Calculated properties

1. TiNbMo₆ (P4/mmm, No. 123): r²SCAN DOS within ~0.4 eV of EF 0.626 states/eV per atom
2. Mg₅Sc₃ (Cmmm, No. 65), Mn substitutional on Sc (Mn_Sc) (14-fold site), on 1 of 12 sublattice sites: HSE DOS within ~0.4 eV of EF 0.594 states/eV per atom, spin polarisation in the vicinity of the Fermi level 0.59 %, max. atomic spin moment ms 4.640 Bohr magnetons
3. Rh₄NiZnIn₂ (P4/mmm, No. 123), Sn substitutional on In (Sn_In) (site 2 of 2), 25% Sn-doped: HISS DOS within ~0.4 eV of EF 0.189 states/eV per atom, spin polarisation in the vicinity of the Fermi level -22.01 %, total spin moment per cell 4.183 Bohr magnetons, max. atomic spin moment ms 1.473 Bohr magnetons
4. Hf₂Zr₅NbN₈ (P2/m, No. 10), Bi substitutional on Hf (Bi_Hf), on 1 of 4 sublattice sites: r²SCAN DOS within ~0.4 eV of EF 0.295 states/eV per atom
5. Ba₅As₂ (C2/c, No. 15), Sr substitutional on Ba (Sr_Ba) (4-fold site), 10% Sr-doped: DFT-LDA DOS within ~0.4 eV of EF 1.009 states/eV per atom
6. Y₃O (R-3c, No. 167): DFT-LDA DOS within ~0.4 eV of EF 1.097 states/eV per atom
7. CuCoGaO₄ (Imma, No. 74), Ni substitutional on Co (Ni_Co), on 1 of 4 sublattice sites: r2SCAN+rVV10 (remark: not the ground state) DOS within ~0.4 eV of EF 0.279 states/eV per atom, spin polarisation in the vicinity of the Fermi level -83.03 %, total spin moment per cell 19 Bohr magnetons, max. atomic spin moment ms 2.755 Bohr magnetons
8. TiTaW (P3m1, No. 156), Mo substitutional on Ta (Mo_Ta), on 1 of 9 sublattice sites: HSE DOS within ~0.4 eV of EF 0.758 states/eV per atom